First-principles data

Within r²SCAN, Cu₄CaS₃ in Cmcm is found to have a c-axis electron effective mass of 0.17 m_e, a m_e*[010] of 0.50 m_e and an electron effective mass along [100] of 0.64 m_e. Within r²SCAN, BaSrTiO4 in I4mm is found to have a conduction-band effective mass parallel to the ab plane of 0.47 m_e. C₆H₁₀Cl₂N₂O in P1̄ was studied in r2SCAN+rVV10, where its electron effective mass along [100] equals 1.4 m_e and its effective electron mass along a direction 18° from [010] equals 32 m_e. NaCmTe₂ in R3̄m was studied in r2SCAN+rVV10, where its conduction-band effective mass parallel to the ab plane equals 0.46 m_e and its c-axis electron effective mass equals 0.81 m_e. Within r2SCAN+rVV10, Sc₂Br₃ in C2/m is found to have a m_e*[010] of 1.2 m_e, an electron effective mass along a direction 3° from [001] of 2.5 m_e and an electron eff. mass (3° off the (100) normal) of 4.0 m_e. Sc₂SrRa₂O₆ in I4/mmm was studied in r²SCAN, where its conduction-band effective mass parallel to the ab plane equals 0.98 m_e. Within r2SCAN+U, V₄O₇F₅ in P1 is found to have an effective mass m_n* for electrons 3° away from [111] of 1.6 m_e and an electron eff. mass (23° off the (100) normal) of 4.9 m_e. ordered Cs₀.₇₅K₀.₂₅H in Cmmm was studied in r2SCAN+rVV10, where its electron effective mass along [100] equals 0.47 m_e, its m_e*[010] equals 0.52 m_e and its c-axis electron effective mass equals 0.53 m_e. Within r²SCAN, W₂AgBaO₈ in P1̄ is found to have an effective electron mass along a direction 2° from [010] of 1.4 m_e and an electron eff. mass (18° off the (100) normal) of 10 m_e. Within r²SCAN, Pu₃LaCs₂O₁₂ in C2/m is found to have an electron effective mass at 15° from the normal to the ab plane of 1.9 m_e and a m_e*[010] of 2.5 m_e. Within r2SCAN+rVV10, CH₄O₂N₂ in P2₁2₁2₁ is found to have an electron effective mass along [100] of 1.6 m_e, a m_e*[010] of 3.5 m_e and a c-axis electron effective mass of 3.8 m_e. Within r2SCAN+U, Ba2FeTeO6 in I4/mmm is found to have a conduction-band effective mass parallel to the ab plane of 0.33 m_e and a c-axis electron effective mass of 0.38 m_e. Within r2SCAN+U, PaFeBiO₅ in C2/c is found to have an electron eff. mass (18° off the (100) normal) of 1.3 m_e, an electron effective mass along a direction 18° from [001] of 3.9 m_e and a m_e*[010] of 6.1 m_e. Within r²SCAN, Ga₂Rb₂Sb₂O₇ in P3̄m1 is found to have a conduction-band effective mass parallel to the ab plane of 0.72 m_e and a c-axis electron effective mass of 1.4 m_e. Within r²SCAN, cadmium phosphate in P2₁/c is found to have an electron effective mass at 4° from the normal to the ab plane of 0.44 m_e and an electron effective mass perpendicular to that direction of 0.40 m_e. TiAlBa₂Te₅ in Cmc2₁ was studied in r2SCAN+rVV10, where its electron effective mass along [100] equals 10 m_e, its c-axis electron effective mass equals 11 m_e and its m_e*[010] equals 48 m_e. C₁₄H₇N₄O₁₂Rb in P1̄ was studied in r2SCAN+rVV10, where its electron effective mass at 20° from the normal to the ab plane equals 6.2 m_e, its m_e* (18° from [100]) equals 18 m_e and its effective mass m_n* for electrons 23° away from [11̄0] equals 38 m_e. Within r²SCAN, HgGa4As4S in R3m is found to have a conduction-band effective mass parallel to the ab plane of 0.058 m_e and a c-axis electron effective mass of 0.063 m_e. CsVF5 in C2/c was studied in r2SCAN+U, where its c-axis electron effective mass equals 32 m_e. Within r²SCAN, PdZnCsF₅ in Imma is found to have a c-axis electron effective mass of 1.2 m_e, a m_e*[010] of 1.8 m_e and an electron effective mass along [100] of 17 m_e. Within r²SCAN, BaSr2WO6 in P21/c is found to have a m_e* (12° from [100]) of 0.75 m_e, a m_e*[010] of 0.85 m_e and an electron effective mass at 12° from the normal to the ab plane of 1.7 m_e. Within r²SCAN, YCoH4 in Cmcm is found to have a c-axis electron effective mass of 0.97 m_e, an electron effective mass along [100] of 1.1 m_e and a m_e*[010] of 2.6 m_e. Within r²SCAN, SnZrO₄ in I4̄m2 is found to have a conduction-band effective mass parallel to the ab plane of 0.47 m_e and a c-axis electron effective mass of 0.60 m_e. Within r²SCAN, KSc2F7 in Cmmm is found to have a c-axis electron effective mass of 1.4 m_e, a m_e*[010] of 3.4 m_e and an electron effective mass along [100] of 8.8 m_e.